First-principles data

Calculations on Co at the Σ17 (410)[001] symmetric tilt CSL boundary in fcc Cu (Cu-site substitution, solute areal density 3.79 nm⁻²) with r2SCAN meta-GGA yield a min. Co-Cu interatomic distance, d$_{min}$ of 2.58 Å, a Co solute Bader net charge of 0.33 e, an increase in normal expansion over the pure, solute-free grain boundary of 0.01 Å and a Co dopant magnetic moment of 1.98 μ_B.